Calculated properties

Within rigid-ion Morse (force field), TiSiO4 [Pnc2] (remark: doubtful: it relaxed to a cell whose proportions differ from the given one's by over 8%; without LO-TO splitting) is found to have an ω_max(Γ) of 955 1/cm. Within r2SCAN meta-GGA, tetragonal Cs2TiBr5I [I4mm, no. 107] (biaxial ε∥ = +0.5%, (110) plane) (remark: without LO-TO splitting) is found to have an ω_max(Γ) of 254 1/cm. Within r2SCAN meta-GGA, Sr4SbTe2Cl [I4/mmm] (-2.4% biaxial strain in the (100) plane) (remark: without LO-TO splitting) is found to have an ω_max(Γ) of 159 1/cm. Ca6SnO8 [Fm-3m] (at 3 GPa) was studied in DFT (PBEsol) (remark: without LO-TO splitting), where its ω_max(Γ) equals 529 1/cm. AgCuAl3 [I4mm] was studied in EAM (force field) (remark: without LO-TO splitting), where its ω_max(Γ) equals 273 1/cm. trigonal Al4PAs3 [P3m1, no. 156] was studied in r2SCAN meta-GGA (remark: without LO-TO splitting), where its ω_max(Γ) equals 438 1/cm. tetragonal Hf3PtCu2 [P4/mmm, no. 123] was studied in DFT (PBEsol) (remark: without LO-TO splitting), where its ω_max(Γ) equals 146 1/cm. orthorhombic SbNO [I212121, no. 24] was studied in PET-OMAD-S (machine-learned potential) (remark: without LO-TO splitting), where its ω_max(Γ) equals 817 1/cm. Sr2SeF2 [I4/mmm] was studied in PBEsol+D4+SOC (remark: without LO-TO splitting), where its ω_max(Γ) equals 321 1/cm. Within HSE06 hybrid DFT, Ag2Cu2TiTe4 [I-42m] (+0.75% biaxial strain in the (001) plane) (remark: without LO-TO splitting) is found to have an ω_max(Γ) of 276 1/cm. Within r2SCAN meta-GGA, orthorhombic InAl2PAs2 [Immm, no. 71] (remark: without LO-TO splitting) is found to have an ω_max(Γ) of 280 1/cm. rhombohedral YAgOSe [R-3m, no. 166] was studied in HSE06 hybrid DFT (remark: without LO-TO splitting), where its ω_max(Γ) equals 498 1/cm.